Task: estimate the r²SCAN result for CdY2Cu2 in P4/mbm.
Answer: density 6.597 g/cm³, mean distance to the nearest neighbour 2.745 Å, lattice constant a 7.470 Å, lattice constant c 3.765 Å and mean distance from the Cd site to its 14 nearest neighbours 3.296 Å

Task: estimate the rev-vdW-DF2 result for Nb2SSe3 in P3m1 (remark: without LO-TO splitting).
Answer: highest zone-center phonon frequency 356 cm-1

Q: What does r2SCAN+rVV10 give for Sn3HfS3Se5 in P3m1?
A: The volume is 24.9 Å³/atom.

Q: What does PET-OMAD-S (machine-learned potential) give for Ga<sub>4</sub>BN<sub>2</sub>As<sub>3</sub> in R3m, #160?
A: The lowest optical phonon at the zone centre (negative if imaginary) is -290.8 cm⁻¹.

Q: What does r²SCAN give for RbKTiCl6 in I-4 (remark: doubtful)?
A: The mean electron effective mass is 2.58 m_e.

Q: What does HSE06+D3(BJ) give for C<sub>9</sub>H<sub>3</sub>Br<sub>2</sub>NO<sub>2</sub>S in C2/c, #15?
A: The volume is 13.6 Å³/atom.

Q: What does HSE06+D3 give for GaIn<sub>2</sub>Se<sub>2</sub>S in P3m1, #156 (pressure: 1.5 GPa)?
A: The lattice constant a is 3.845 Å, the lattice constant c is 24.15 Å, the density is 5.256 g/cm³, the mean distance to the nearest neighbour is 2.525 Å, the shortest distance from S to its first shell of neighbours is 2.501 Å and the longest distance from S to its first shell of neighbours is 2.503 Å.

Q: What does PBEsol give for VSiO2 in R-3m?
A: The bulk modulus is 201 GPa.

Task: estimate the r²SCAN result for Hf<sub>3</sub>MgN<sub>4</sub> in I4/mmm, #139 (remark: doubtful).
Answer: lattice constant c 8.975 Å

Task: estimate the SevenNet-0 (machine-learned potential) result for MnMo<sub>3</sub>V<sub>4</sub> in P4/mmm, #123 (remark: without LO-TO splitting).
Answer: highest zone-center phonon frequency 239 cm-1

Q: What does PET-MAD-S 1.6+D3(BJ) (machine-learned potential) give for ZrSSe in Pmn2<sub>1</sub>, #31?
A: The bulk modulus is 35 GPa.

Q: What does PBEsol give for InNaP in P-1, #2?
A: The calculated smallest direct gap is 0.754 eV.

Task: estimate the optB88-vdW result for Cu<sub>8</sub>AgNiPt<sub>2</sub> in P2/m, #10 (remark: doubtful: it includes the strain energy of another functional's geometry).
Answer: formation energy -0.01 eV/atom

Q: What does r²SCAN give for Nb10Sn7 in P-31m?
A: The elastic constant C33 is 224.1 GPa, the elastic constant C44 is 48.57 GPa, the Poisson's ratio (Hill average) is 0.338, the longitudinal speed of sound in a polycrystal is 5.116 km/s, the transverse speed of sound in a polycrystal is 2.533 km/s and the elastic Debye temperature is 313.8 K.

Task: estimate the PBEsol result for Gd2Sc2O in P4/mmm (at 8 GPa).
Answer: net magnetic moment 2.81 μB/atom

Task: estimate the LDA result for HgSe in P6<sub>3</sub>/mmc, #194 (remark: doubtful: it relaxed to a cell whose proportions differ from the given one's by over 8%).
Answer: formation energy -0.07 eV/atom
Experiment gives HgSe (α, F-43m) a formation enthalpy of -58 kJ/mol, or -0.301 eV/atom (298 K, average of high-temperature measurements, third law vapour pressure).